alpha-GeTe, Ni_Ge defect
functional: r2SCAN+rVV10 with HSE06 band edges
remark: a charge may not be stable; a further charge may be stable; this method missed its lab check
maximum stable charge state: 0.00 e
lowest thermodynamically stable charge state: -2 e

tetragonal perovskite BaTiO3, Zr_Ba defect
functional: hybrid DFT (HSE06)
remark: the perfect host is probably unstable at 0 K; a further charge may be stable
maximum stable charge state: 2 e
lowest thermodynamically stable charge state: 0.00 e

Ta3N5 (Cmcm), interstitial O
functional: r2SCAN with HSE06 band edges
remark: a further charge may be stable; a lower state may be missing
maximum stable charge state: 0.00 e
lowest thermodynamically stable charge state: -2 e

ZrO2 (Pca21), In_Zr defect
functional: hybrid DFT (HSE06)
remark: not checked against measurements
maximum stable charge state: 1 e
lowest thermodynamically stable charge state: -1 e

3R-MoS2 (R3m), Re_Mo defect
functional: r2SCAN+rVV10 with HSE06 band edges
maximum stable charge state: 1 e
lowest thermodynamically stable charge state: 0.00 e

C (Fd-3m), Y_C defect
functional: DD-RSH-CAM
remark: a charge may not be stable; this method missed its lab check
maximum stable charge state: 2 e

trigonal LiNbO3, Ru_i defect
functional: DD-RSH-CAM
remark: a lower state may be missing; a further charge may be stable; the carriers may be the host's own; a charge may not be stable; this method missed its lab check
maximum stable charge state: 6 e

1T-HfS2 (P-3m1), B_i defect
functional: hybrid DFT (HSE06)
remark: a lower state may be missing; the guest may have taken a host atom's site; this method missed its lab check
maximum stable charge state: 3 e